First-principles data

With r2SCAN meta-GGA, we obtain for CaZn3Ge (P4mm, no. 99) a calculated band-gap energy of 0.00 eV.